First-principles data

Within DFT (r2SCAN), TiNb2Si6 (space group C222, no. 21) is found to have a nearest neighbours (Si–Si) of 2.54 Å, a nearest neighbours (Ti–Si) of 2.58 Å and a nearest neighbours (Nb–Si) of 2.61 Å.